Calculated properties

In2CS [R3m] by DFT (PBEsol) (remark: without LO-TO splitting) => highest-frequency Γ mode without LO–TO splitting 531 cm-1
CoNiAlAs [Pmc2_1] by DFT-LDA (remark: without LO-TO splitting) => highest-frequency Γ mode without LO–TO splitting 383 cm-1
ordered NiGe0.5Si0.5 [Pmc2_1] by PET-OMat-S (machine-learned potential) (remark: without LO-TO splitting) => highest-frequency Γ mode without LO–TO splitting 363 cm-1
HfPtSSe3 [Cm] by PBE+D3(BJ) (remark: without LO-TO splitting) => highest-frequency Γ mode without LO–TO splitting 332 cm-1
Y2ScInN4 [R-3m] by DFT (PBEsol) (remark: without LO-TO splitting) => highest-frequency Γ mode without LO–TO splitting 581 cm-1
ordered Ta0.5Nb0.5C [P-6m2] by DFT (PBE) (remark: without LO-TO splitting) => highest-frequency Γ mode without LO–TO splitting 673 cm-1
ScInAlN3 [P3m1] by DFT (PBE) (remark: without LO-TO splitting) => highest-frequency Γ mode without LO–TO splitting 647 cm-1
TiNiCuZn [P4mm] by PET-OMat-S (machine-learned potential) (remark: without LO-TO splitting) => highest-frequency Γ mode without LO–TO splitting 258 cm-1
Hf3TiCN3 [P4mm] by PET-OMAD-S (machine-learned potential) (remark: without LO-TO splitting) => highest-frequency Γ mode without LO–TO splitting 638 cm-1
ordered AlP0.2As0.8 [Imm2] by DFT (PBE) (remark: without LO-TO splitting) => highest-frequency Γ mode without LO–TO splitting 411 cm-1
CuGaSeTe [Cc] by DFT (PBEsol) (remark: without LO-TO splitting) => highest-frequency Γ mode without LO–TO splitting 239 cm-1
CdHgZnTe3 [Cm] by DFT (PBE) (remark: without LO-TO splitting) => highest-frequency Γ mode without LO–TO splitting 162 cm-1